BEEF-vdW on rev-vdW-DF2 geometries predicts that an ordered monolayer of the amine C10H6F17N (R-NH2 → RNH2*, R = 1H,1H,2H,2H-perfluorodecyl) on (0001) face of bare ruthenium (molecular coverage 3.17 nm⁻², 2 per periodic cell) (remark: this kind of calculation missed its lab check; such changes were mostly too negative) has a work function shift ΔΦ on coating of -1.30 eV.
r2SCAN+rVV10 gives one Mo adatom at the A step of Re(0001), the step with a square microfacet (remark: this method missed its lab check on barriers) a terrace migration energy for hopping, upper terrace of 0.474 eV, a barrier to adatom hopping along the ascending step edge, on the lower terrace side of 0.730 eV, a step-down diffusion barrier via the hopping mechanism, relative to the upper-edge site of 1.127 eV, an Ehrlich–Schwoebel barrier for hopping (step-descent saddle energy minus terrace saddle energy) of 0.820 eV, an exchange barrier for interlayer transport down the step, measured from the upper-edge site of 0.684 eV and an ES barrier for descent by exchange, E_saddle(step) − E_saddle(terrace) of 0.377 eV.
r2SCAN+rVV10 predicts that a zero-bias MIM junction of FE ZrO2(001) (Pca2_1) with W(110) on both sides (8 cation planes thick, bcc W strained to fit the film, abrupt single-domain model, polarization counted from cubic fluorite, with 1/2 O added and 1/2 H added for each outermost cation at its top interface, polarized toward the top interface) (remark: the same calculation in HSE06 missed its lab check) has an electron SBH at the interface on the tail side of the polarization vector of 1.55 eV, a φ_Bn at the interface where P points from the film into the electrode of 1.32 eV, a hole Schottky barrier height with polarization pointing away from the interface of 2.88 eV and a Schottky barrier for holes Φ_Bp (P toward the contact) of 3.10 eV.
ωB97M-V/SMD//B3LYP-D4 predicts that the aqueous oxidation of the Ge-Si bond of Ge(OSiH3)2(SiH3)-SiH3 (a cluster model of SiGe under its native oxide) by H2O2 (3 further explicit waters, etchant at 1 mol/L, multistep oxidation) (remark: this method missed its lab check; in ωB97M-V/SMD it lies below a neighboring minimum, so is no barrier from that side) has a G(TS1) − ΣG(isolated reactants) at 25 °C (Si–O bond formation and 2 H transfers) of 72.9 kJ mol⁻¹.
DFT (r2SCAN) predicts that an O atom (bonded to 2 In and 1 Ga; to 3 In and 1 Ga without the defect; 3.33 Å from the defect) at interstitial H (charge -1; as a hydroxyl; nearest metals In at 2.3 Å, In at 2.4 Å, In at 2.7 Å, In at 2.9 Å and In at 2.9 Å) in amorphous In-Ga-O with In:Ga = 3:1 (remark: not checked against measurements; a learned potential made the glass; metals trap two of the electrons, and in HSE06 such forms are almost never as stable as charge +1; without the cell's charged background, about 0.2 eV higher per unit of positive charge; with the core hole its sign may differ) has an O 1s binding energy shift without final-state effects, relative to the O average in the defect-free film of 0.17 eV and a change in the atom's initial-state O 1s binding energy on introducing the defect of -0.43 eV.
HSE06 on r2SCAN geometries gives an O atom (bonded to 2 Ga and 1 Zn; 3.02 Å from the defect) at an O vacancy (charge 0; the missing O was bonded to 2 Ga and 1 Zn; nearest metals Zn at 1.3 Å, Ga at 1.6 Å, Ga at 2.8 Å, Ga at 3.2 Å and Ga at 3.5 Å) in amorphous Ga-Zn-O with Ga:Zn = 2:1 (remark: such values missed their lab check; a learned potential made the glass; includes a lasting rearrangement of the glass) a ¹⁷O NMR quadrupolar coupling parameter C_Q of 4.13 MHz.
DFT (r2SCAN) predicts that an O atom (bonded to 3 In; 3.75 Å from the defect) at an O vacancy (charge +2; the missing O was bonded to 4 In; nearest metals In at 2.1 Å, In at 2.1 Å, In at 2.6 Å, In at 3.0 Å and In at 3.5 Å) in am-In2O3 (remark: not checked against measurements; a learned potential made the glass; without the cell's charged background, about 0.2 eV higher per unit of positive charge; with the core hole its sign may differ) has an O 1s binding energy shift without final-state effects, relative to the O average in the defect-free film of 0.14 eV and a change in the atom's initial-state O 1s binding energy on introducing the defect of 0.24 eV.
LAK on r2SCAN geometries gives a Ga atom (bonded to 4 O; to 5 O without the defect; 2.16 Å from the defect) at an O vacancy (charge 0; the missing O was bonded to 2 In and 2 Ga; nearest metals Ga at 1.0 Å, Ga at 2.2 Å, In at 2.2 Å, In at 2.8 Å and Ga at 3.2 Å) in amorphous In-Ga-O with In:Ga = 1:5 (remark: such values missed their lab check; a learned potential made the glass) a ⁷¹Ga NMR quadrupolar coupling parameter C_Q of 21.7 MHz.
r2SCAN+rVV10 gives the etch step *InBr + Br2(g) → *InBr-Br + Br (on 1 P), where Br is shared with In (Br2 splitting its Br-Br bond; once the site has reacted with 1 Br2) on bare InP(110) (1.47 nm² cell) (remark: the saddle covers only a later part of the step) a Bader charge of the reacting In at the TS of 1.19 e and a Bader charge of the reacting P at the TS of -0.81 e.
r2SCAN+rVV10 gives a Cl atom (bonded to 3 Ta of the surface; one of 2 alike) of the adsorbed product of the step WCl4* → WCl3* + Cl* (earlier: WCl5 dissociates at its bond to Cl) on bare Ta(110) (coverage 0.81 per nm²) (remark: the product may have lower forms) a min. Cl-Ta bond length (to surface) of 2.55 Å, a longest Cl–Ta bond length to the surface of 2.62 Å and a height above the topmost non-hydrogen atom of the adsorbate-free surface of 1.9 Å.
r2SCAN+rVV10 gives wz-AlN:Li,Ta with 12.5% Li and 12.5% Ta as percentages of all cation sites (fully relaxed, one Al36Li6Ta6N48 SQS, lowest unconstrained polarization switching pathway found for 48 f.u.) a volume per cation at the transition state of 21.60 Å3, a c/a ratio at the transition state of 1.519 and a calculated VBM–CBM gap (at the transition state) of 0.44 eV.
ωB97X-D3(BJ) predicts that the protolysis reaction H2O + Si(CH3)2(N(CH3)2)(OH) → CH4 + Si(CH3)(N(CH3)2)(OH)2 in the gas phase has a length of the newly formed H–C bond in the second product of 1.10 Å and a Mayer bond order of the new H-C bond in the second product of 1.00.